PET-MAD-S 1.6 (machine-learned potential) gives fluorite-type CoSi2 a longitudinal wave velocity of the polycrystalline aggregate of 6.965 km s⁻¹, a vt (polycrystal) of 3.489 km s⁻¹ and a θD from the mean sound velocity of 502.4 K. As measured, it has a Debye temperature of 520 K (calorimetric, low-temperature specific heat).